DFT results

Formula; Symmetry; System; Theory; Remark; Result
the reaction CCHCHCH(C)O* → CHCHC* + CCHO* on Ir(211); -; -; RPBE//rev-vdW-DF2; not checked against measurements; reaction energy with each species adsorbed separately -0.77 eV
zinc blende boron monophosphide; F-43m; O replacing P; G₀W₀@r2SCAN + r2SCAN relaxation energies; "not converged with the cell's size; not checked against measurements"; (0/+) thermodynamic transition level above the valence band edge 0.96 eV